{"compound": "V_O near the HfO₂/Ge(001) interface", "system": "1.2 Å into the amorphous HfO2 from interface 1, the upper (001) face of Ge against HfO2, at a site bonded to 1 Ge + 1 Hf, Fermi level at the VBM of Ge, against O2 molecules", "method": "HISS", "remark": "one site in one model; not checked against measurements", "formation energy (charge 0) [eV]": 3.00}
{"compound": "splitting of chemisorbed NH₃ into adsorbed NH₂ and a hydrogen adatom on Al-terminated Ni₂Al₃(101̄1)", "method": "optB88-vdW//rev-vdW-DF2", "remark": "not checked against measurements", "reaction energy (each species adsorbed separately) [eV]": -1.04}
{"compound": "Ge–O bond cleavage in Ge(OH)-OGeOH (a cluster model of GeO) by OH⁻ in aqueous solution", "system": "3 further explicit waters, etchant at 1 mol/L, associative path", "method": "ωB97M-V/SMD//B3LYP-D4", "remark": "this method missed its lab check; the change with temperature is unreliable", "Gibbs energy barrier at 80 °C (largest rise from the reactants or any minimum reached first) [kJ/mol]": 73.3, "log10 of the Eyring rate per bond in s⁻¹ (80 °C, 1 mol/L of etchant)": 2.0}
{"compound": "Si2 Ti1", "space_group": "No. 63", "system": "He bound to the Ti vacancy, He next to 10 Si, including the vacancy's formation, He taken from He gas, removed Ti referred to the pure element", "method": "PBEsol on rescaled r2SCAN geometries", "remark": "not checked against measurements", "solution energy (without zero-point energy) [eV]": 3.97, "solution energy (with zero-point energy from r2SCAN) [eV]": 4.07}
{"compound": "aqueous conversion of [Pd(SO4)2(H2O)2]²⁻ (square planar, singlet, ligand bound by 2 sulfuryl O) to [Pd(SO4)2(H2O)]²⁻ (square planar, singlet, ligand bound by 3 sulfuryl O)", "system": "balanced by liquid water; ligand, in any protonation state: sulfate", "method": "PBE0-D3(BJ)/SMD//B3LYP-D4 with no outer waters", "remark": "not checked against measurements", "standard Gibbs energy change at 25 °C [kJ/mol]": -3.3}
{"compound": "the reaction H2O2* → OOH* + H* on Rh(111) precovered with 11.9 O per nm²", "system": "1.01 nm² cell", "method": "harmonic transition-state theory on RPBE//rev-vdW-DF2", "remark": "the layer rearranges into a higher form than its reference, and a lower one may exist; an adsorbed state may be short-lived", "log10 of the backward rate constant in s⁻¹ (300 °C, per site at unit coverages)": 12.6}
{"compound": "near-interfacial As vacancy in the HfO₂/GaAs(001) heterostructure (Ga-terminated substrate)", "system": "1.8 Å into the GaAs from interface 1, the upper cation-terminated (001) face of GaAs against HfO2, at a site bonded to 4 Ga", "method": "r²SCAN", "remark": "one site in one model; a metastable level in HSE06; the defect moves or rebonds away from this site; includes a wider rearrangement of the stack; not converged with the cell's size; the same calculation in HSE06 missed its lab check", "transition level above valence band of GaAs (-2/-3) [eV]": 0.31}
{"compound": "lone Al adatom on stepped Hf(0001) at the B step (triangular microfacet)", "method": "transition-state theory on PBEsol", "remark": "the same calculation in r2SCAN+rVV10 missed its lab check on barriers; the prefactor is assumed, and may be tenfold off; only a scale, as the barrier is under 3 kT", "rate per path of descending the step by exchange (400 °C) [s⁻¹]": 3.5e+11}
{"compound": "a-InGaZnO (In:Ga:Zn = 1:4:1)", "system": "O atom (of a hydroxyl; neighbours Ga at 1.96 Å (which has 6 O), Zn at 2.01 Å (4 O), Ga at 2.13 Å (5 O); H at 0.983 Å; 0.98 Å from the defect) at interstitial H (charge -1; as a hydroxyl; nearest metals Zn at 2.4 Å, Ga at 2.4 Å, Ga at 2.4 Å, Ga at 2.5 Å and Ga at 2.7 Å)", "method": "r²SCAN", "remark": "not checked against measurements; a learned potential made the glass; metals trap two of the electrons, and in HSE06 such forms are almost never as stable as charge +1; includes a lasting rearrangement of the glass; without the cell's charged background, about 0.2 eV higher per unit of positive charge; with the core hole its sign may differ", "initial-state O 1s binding-energy shift (relative to its element's mean in the defect-free film) [eV]": 0.17, "initial-state O 1s binding-energy shift (relative to the same atom without the defect) [eV]": -0.58}
{"compound": "third transition state in the aqueous cleavage of the Si-N bond of Si(OSiH3)(NH2)2-NHSiH3 (a cluster model of silicon oxynitride) by HF with H3PO4", "system": "3 further explicit waters, etchant at 1 mol/L, its parts already together, associative path; at this point: Si-O forms", "method": "ωB97M-V/SMD//B3LYP-D4", "Si-N Wiberg bond order (bond to the leaving group)": 0.73, "intrinsic atomic orbital charge on the central Si [e]": 1.82, "intrinsic atomic orbital charge on the leaving N [e]": -1.15, "Si-O Wiberg bond order (forming bond)": 0.08}
{"compound": "H-covered 3C-SiC(001)-2×1", "system": "reaction CH4(g) + H* → CH3* + H2(g) (exchange with a surface group; the two bonds swap partners) at a surface Si atom, 1.52 nm² cell", "method": "transition-state theory on ωB97M-V//r2SCAN+rVV10", "remark": "not checked against measurements", "log10 of the rate of crossing the barrier in s⁻¹ (from the gas at 1 Torr, per free site, 1100 °C)": -9.0, "log10 of the rate of crossing the barrier in s⁻¹ (from the gas at 1 Torr, per free site, 1350 °C)": -7.0, "log10 of the rate of crossing the barrier in s⁻¹ (from the gas at 1 Torr, per free site, 1600 °C)": -5.5}
{"compound": "gaseous MgCl(NiPr2)", "system": "name: chloro(diisopropylamido)magnesium", "method": "ωB97X-D3(BJ)", "Hirshfeld charge on the Mg atom [e]": 0.60, "Hirshfeld charge on the Cl atom [e]": -0.38, "Hirshfeld charge on the diisopropylamido ligand [e]": -0.22}
{"compound": "wurtzite BeO", "space_group": "No. 186", "system": "diffusion of the In_{Be}-V_{Be} complex, path: the lowest for long-range travel within one plane, charge -1", "method": "HSE", "remark": "a rival form or path lies close; not checked against measurements", "migration volume (positive if pressure raises the barrier) [Å³]": 3.0, "slope of the migration barrier with tensile biaxial strain in the (001) plane [meV/%]": -107, "slope of the migration barrier with tensile strain under uniaxial stress along [100] (minimum over orientations) [meV/%]": -84, "slope of the migration barrier with tensile strain under uniaxial stress along [100] (maximum over orientations) [meV/%]": -8}
{"compound": "shorted metal-ferroelectric-metal structure of Pca2_1 ZrO₂(111) with Ru(0001) as top and bottom electrodes", "system": "6 cation planes thick, hcp Ru strained to fit the film, abrupt single-domain model, polarization counted from cubic fluorite, with 1/2 O added and 1/2 H added for each outermost cation at its top interface, polarized toward the top interface", "method": "LDA on r2SCAN+rVV10 geometries", "remark": "not checked against measurements", "out-of-plane electric field in the film (negative if it opposes the polarization) [MV/cm]": 3.6}
{"compound": "Ge", "system": "complex formed by a monovacancy and substitutional phosphorus, in its lowest form at each charge", "method": "HSE", "remark": "the spin is unsure", "transition level above valence band (0/-1) [eV]": 0.19, "pressure coefficient of the transition level's height above the valence band (0/-1) [meV/GPa]": 2, "pressure coefficient of the transition level's depth below the conduction band (0/-1) [meV/GPa]": 49}
{"compound": "Mo(110), with half a layer of O in threefold hollows (2×1), then modified (added F: 7.2 per nm²)", "system": "recoil ejection of MoO from the surface, kick along the outward normal to the group MoO as a whole with ligands that it shared with its neighbours, which has 10 Mo-Mo, 1 Mo-F, 1 Mo-O and 2 O-Mo bonds to the surface and whose Mo lies 1.42 Å below the highest atom, 1.12 nm² cell at 0 K, one trajectory after a recoil of 15.35 eV", "method": "r2SCAN molecular dynamics", "gain in potential energy (at 106.93 fs) [eV]": 10.12, "gain in potential energy (at 135.6 fs) [eV]": 10.76, "gain in potential energy (at 167.26 fs) [eV]": 10.77, "gain in potential energy (at 206.31 fs) [eV]": 10.71}